Calculated properties

Compound & Space group & System & Theory & Average volume per atom [A^3/atom] \\
\hline
Ge$_{2}$Al$_{2}$Te$_{5}$ & P-3m1, trigonal & at 4 GPa & rev-vdW-DF2 & 25 \\